{"formula": "triclinic CdMgTe₂", "sg": "P1", "case": "Ag at the Cd position (Ag_Cd) (site 1 of 2), 1 out of 8", "xc": "MACE-MPA-0 (machine-learned potential)", "substitution energy [eV]": 0.54}
{"formula": "rhombohedral NiCoHfSi₃", "sg": "R3m", "case": "Al at the Ni position (Al_Ni), 1 out of 4", "xc": "OFR2", "remark": "doubtful: it includes the strain energy of another functional's geometry", "substitution energy [eV]": 1.21}
{"formula": "monoclinic Sn₃Si₅Ge₈", "sg": "Pm", "case": "B at the Si position (B_Si) (site 3 of 5), 1 out of 10", "xc": "DFT-r2SCAN", "substitution energy [eV]": 1.16}
{"formula": "monoclinic AlVO₄ (aluminium orthovanadate)", "sg": "P2/c", "case": "Ge at the Al position (Ge_Al), 1 out of 4", "xc": "DFT-HSE06", "substitution energy [eV]": 3.27}